DFT results

With HSEsol, we obtain for PtCo3Ni (R3m) (remark: doubtful: the cell isn't fully relaxed) a magnetization M of 1.41 μB/atom. Calculations on CdOsCl6 (R-3) with DFT (PBEsol) yield a magnetization M of 0.25 μB/atom. With DFT (r2SCAN), we obtain for Sr3TiFe2O9 (P4/mmm) (uniaxial [110] strain of +1.6%, laterally clamped) a magnetization M of 0.53 μB/atom. With DFT-LDA, we obtain for NiZrGeAs (P4/nmm) (+2.25% shear, axes [110] and [001]) a magnetization M of 0.00 μB/atom. With DFT-LDA, we obtain for Cr2Rh5Pt (I4/mmm) a magnetization M of 0.34 μB/atom. Calculations on RuPd3Ge2Si2 (P4mm) with DFT (r2SCAN) yield a magnetization M of 0.07 μB/atom. Calculations on Li2ReO3 (R-3c) with DFT (r2SCAN) (remark: not the ground state) yield a magnetization M of 0.50 μB/atom. Calculations on Mn3Fe3PtNi (P4mm) with WC yield a magnetization M of 2.31 μB/atom. With rVV10, we obtain for C30H15IN9 (P1) a magnetization M of 0.01 μB/atom. Calculations on CaVSe3 (Pnma) with DFT (PBEsol) yield a magnetization M of 0.20 μB/atom. Calculations on Mg4FeSTe4 (I-4) with hybrid DFT (HSE06) yield a magnetization M of 0.40 μB/atom. With DFT (PBEsol), we obtain for Ir12Co2Ni (I4/m) a magnetization M of 0.22 μB/atom.